(100) Al2 As3 Ga1 surface (Pmn2₁), slab thickness = 12.1 Å
functional: MS2
ionization energy: 5.5 eV

lanthanum yttrium oxide (LaYO₃) (P6/mmm), (10-11) facet, slab thickness = 8.1 Å
functional: r²SCAN
ionization energy: 4.1 eV

(010) Br3 Cl1 Pd1 Tl2 surface (Amm2), slab thickness = 10.1 Å
functional: r²SCAN
ionization energy: 5.5 eV

Ac1 I1 Tl1, freestanding sheet
functional: r²SCAN
ionization energy: 4.0 eV

(11-20) N4 Nb3 V1 surface (P3m1), slab thickness = 6.2 Å
functional: HSE12+SOC
ionization energy: 4.2 eV

(010) ordered ZnS₀.₆Se₀.₄ surface (Imm2), slab thickness = 9.7 Å
functional: HLE16
ionization energy: 7.4 eV

(110) Al1 F6 Fr2 Tl1 surface (Fm-3m), slab thickness = 9.6 Å
functional: r2SCAN+D3(BJ)
ionization energy: 6.8 eV

(010) ordered Hg₀.₂₅Zn₀.₇₅Te surface (Cm), slab thickness = 8.7 Å
functional: r²SCAN
ionization energy: 5.4 eV